Q: What does transition-state theory on r2SCAN+rVV10 give for the reaction Ge-Ge + CH3OH → Ge-OCH3 + H-Ge of one molecule with one Ge-Ge bond in amorphous-phase GeSe (at one 2.47 Å bond picked as typical, with the attacked Ge bonded to 2 Se and 2 Ge, and the leaving Ge to 2 Se and 2 Ge at angles of 91°, 102° and 151° to the bond) (remark: not checked against measurements; a learned potential made the glass; no tunnelling or back reaction)?
A: The lg A at 25 °C (prefactor A in s⁻¹, incl. ZPVE contribution) is 14.8, the common logarithm of the rate constant in s⁻¹ at T = 400 °C, given a molecule neighboring the bond is -7.0, the log₁₀ of the pseudo-first-order rate constant per bond in s⁻¹, in equilibrium with gas at 1 bar and 400 °C is -10.5, the lg A at 400 °C (prefactor A in s⁻¹, incl. ZPVE contribution) is 13.4, the common logarithm of the rate constant in s⁻¹ at T = 900 °C, given a molecule neighboring the bond is 1.3 and the log₁₀ of the pseudo-first-order rate constant per bond in s⁻¹, in equilibrium with gas at 1 bar and 900 °C is -4.0.

Task: estimate the DFT-PBEsol result for the band of the antisymmetric Hf-O stretch of OH bonded to two Hf (the higher in wavenumber of 2 such; one mode per cell) at the reacting site after the step O-HfCl3* + H2O → O-HfCl2(OH)* + HCl (earlier: HfCl4 binds at O-H and loses Cl as HCl) on amorphous HfO2 surface model (OH coverage = 6.7 nm⁻²) (1.2 nm² cell) (remark: such values missed their lab check in r2SCAN+rVV10; one small patch, and a learned potential made the glass; the product may have lower forms; less sure, as it couples to atoms that were held).
Answer: harmonic frequency 596 cm^-1